Calculated properties

compound, space group, system, method, calculated band-gap energy [eV]
CSiO4, I41md, -, DFT (r2SCAN), 5.86
Ta4NbP5, "P-6m2, No. 187", -, hybrid DFT (HSE06), 0.00
Ga3SbN4, P3m1, -, DFT-PBE, 0.00
GeSiO4, C2, C2 order with 75% unlike pairs, HSE06@PBE, 6.21
Na3V6N11, "P4bm, No. 100", uniaxial strain ∥ [100]: -2%, DFT-PBEsol, 0.83
PbSiCl6, "P312, No. 149", -, GW (G₀W₀@PBE), 5.56
CsRb, "P4/mmm, No. 123", -3.6% equibiaxial strain in (001), DFT-PBE, 0.00
Ba2HfZrO6, P4/mmm, on the lattice of Sr2HfZrO6, HSE03, 4.68
Na3In, "I4/mmm, No. 139", 4 GPa, WC, 0.00
Ti2Sn2SSe7, -, sheet, DFT-PBE, 0.00
Mg3CTe, Pm-3m, -0.8% biaxial strain in the (001) plane, PBE0@PBE, 1.99
Hf2ZrTiO8, "P-42m, No. 111", +1.2% equibiaxial strain in (001), HSEsol, 5.03
Y2ScInN4, "P2/m, No. 10", -, r2SCAN0, 2.86
NaH2OCl, Cmcm, at 3 GPa, HSE06@PBE, 6.99
HfZrS4, "P-3m1, No. 164", "+4.5% (0001) biaxial strain, out-of-plane dimension fixed", PBE+D3(BJ), 1.00
Zn2AsI, "R-3m, No. 166", -, DFT-PBE, 0.00